According to DFT-r2SCAN, TbSc4S5 (I4/m, #87) has a compression modulus of 105 GPa.